La4Zn2Al (space group R-3m) was studied in DFT-HSE06, where its volume equals 29.5 Å^3/atom.